Calculated properties

| Crystal | Symmetry | Case | Functional | DOS within ~0.4 eV of E$_F$ [states/eV per atom] |
|---|---|---|---|---|
| YAlSi | P31m | neutral Y vacancy, 54-atom cell | r2SCAN+rVV10 | 0.392 |